First-principles data

Compound  Symmetry  Case  Theory  Remark  Result
HfGeTe  P4/nmm, No. 129  -  r2SCAN + spin-orbit coupling  The undoped crystal's own electrons and holes change the coefficient by 10 μV/K or more up to 10²¹ per cm³ at 300 K, up to 10²¹ at 600 K and up to 10²¹ at 900 K, and the second set's often at heavier doping and lower temperature too. Those values, of which some even have their sign reversed, hang on the overlap, and on giving electrons and holes the same relaxation time. r2SCAN can close a real gap. HSE06 gives these bands no gap  undoped thermopower S at 300 K with relaxation time inversely proportional to the DOS 6 μV K⁻¹; undoped thermopower S at 600 K with relaxation time inversely proportional to the DOS 11 μV K⁻¹
Ba2OTe  P4/nmm, No. 129  native O interstitial, in the growth that favours it most  r2SCAN+rVV10 with HSE06 band edges  further charges may be stable  ΔE_f(q = 0) with the Fermi energy at the VBM 1.41 eV; ΔE_f(q = -1) with the Fermi energy at the VBM 3.51 eV; ΔE_f(q = -2) with the Fermi energy at the VBM 4.57 eV
GdAlO3  R-3c, No. 167  -  r2SCAN + spin-orbit coupling  -  μ_orb of Gd (spins ∥ c) 0.014 μ_B; Gd orbital magnetic moment (spin quantization axis along a) 0.015 μ_B
CaPtGa3  I4mm  -  DFT-r2SCAN  -  principal component of the electric field gradient at the platinum site -6.86 ×10²¹ V/m²; asymmetry parameter of the electric field gradient at Pt 0.00
Ruddlesden–Popper Sr4Ru3O10  Cmce, No. 64  -  DFT-r2SCAN  -  spin-wave stiffness 208 meV Å²; micromagnetic exchange stiffness 2.3 pJ/m
Hf4AuSb  C2/m, No. 12  -  DFT-r2SCAN  -  principal component of the electric field gradient at the gold site -24.5 ×10²¹ V/m²; asymmetry parameter of the electric field gradient at Au 0.93; magnitude of e²qQ/h at the Au site 324 MHz; Au NQR frequency ν_NQR (highest line) 184 MHz
C4H14F5N2Sc  Ibam, No. 72  holes  HSE06 + spin-orbit coupling  The holes are so heavy that they may hop rather than move in bands, which the calculation assumes  Seebeck coefficient S at T = 600 K and doping concentration 1e+18 cm⁻³ 821 μV K⁻¹; Seebeck coefficient S at T = 600 K and doping concentration 1e+19 cm⁻³ 623 μV K⁻¹; Seebeck coefficient S at T = 600 K and doping concentration 1e+20 cm⁻³ 424 μV K⁻¹; Seebeck coefficient S at T = 600 K and doping concentration 1e+21 cm⁻³ 222 μV K⁻¹
K2NiF4-type Ca2GeO4  -  native Ge interstitial  r2SCAN with HSE06 band edges  -  zero-phonon line for hole capture in charge state 0 3.01 eV; relaxation energy for hole capture in charge state 0 1.96 eV; luminescence peak if a centre of charge 0 captures a hole radiatively 1.05 eV
Mg2Pd2Al  Immm, No. 71  -  DFT-r2SCAN  -  light transmittance τ_v of a 10 nm layer 38 %
Ge2TeSe  R3m  F on Se's site  DFT-HSE06  -  (+/0) charge transition level above the VBM 0.17 eV; donor ionization energy (+/0) 0.28 eV; acceptor ionization energy (0/-) 0.23 eV; (0/-) charge transition level below the CBM 0.22 eV
BaAuZn3  I4mm, No. 107  -  DFT-r2SCAN  -  principal component of the electric field gradient at the gold site -10.4 ×10²¹ V/m²; asymmetry parameter of the electric field gradient at Au 0.00
Ge0.938Rh0.062Se  Pnma  random alloy  r2SCAN+rVV10  The cell didn't keep the structure that is given, since its layers have bonded to each other (one Rh-Se contact between them has closed from 3.36 to 2.47 Å), so its values are those of a distorted form  mean absolute spin magnetic moment within Rh atomic spheres 0.46 μ_B